DFT results

With r2SCAN+rVV10, we obtain for InSiHS (P-3m1) a volume of 21.4 Å^3/atom.
With r2SCAN, we obtain for K$_{2}$GeI$_{6}$O$_{18}$ (P3) a computed lowest direct bandgap of 3.89 eV.
With HSE06, we obtain for CeLi$_{2}$I$_{2}$Cl$_{4}$ (C2/m) a computed E$_{g}$ of 1.95 eV.
With PBEsol with the coupling to phonons, we obtain for Bi$_{3}$Ba$_{2}$ (Immm) a Sommerfeld constant γ of 11.02 mJ/(mol K²).